K2Ag2GeS4 (Fddd); r2SCAN; formation energy: -0.80 eV/atom
Fe3GaSi2 (P4/mmm); r2SCAN; formation energy: -0.14 eV/atom
Ag16 Cd7 Ni1 O32 Si8 (C2, no. 5); r2SCAN; formation energy: -1.46 eV/atom
TiCuSn (P63mc); r2SCAN; formation energy: -0.24 eV/atom
RuSeS (P213); HSE06+D3; formation energy: -0.81 eV/atom
Ba6Mg23 (Fm-3m); r2SCAN+rVV10; formation energy: -0.09 eV/atom
Ge1 La1 Ti1 (P4/nmm, no. 129); r2SCAN; formation energy: -0.73 eV/atom
La6 O12 Sn1 (P-1, no. 2); r2SCAN; formation energy: -3.16 eV/atom
Mg1 Ni4 O9 (P2/c, no. 13); r2SCAN; formation energy: -0.94 eV/atom
SrLaMgTaO6 (Pc); r2SCAN; formation energy: -3.42 eV/atom
Ba4 Ga6 O13 (Iba2, no. 45); HSEsol; formation energy: -2.33 eV/atom
Ba2ZnAs2 (Ibam); HSE06; formation energy: -1.10 eV/atom
As7 C8 Sn1 Ta16 (P-6m2, no. 187); r2SCAN; formation energy: -0.61 eV/atom
beta-Zn2V2O7; r2SCAN; formation energy: -2.22 eV/atom
Ge1 Se3 (P2_1/m, no. 11); r2SCAN+rVV10; formation energy: -0.03 eV/atom
Cd2Si2AsP3 (P-4); r2SCAN+rVV10; formation energy: -0.25 eV/atom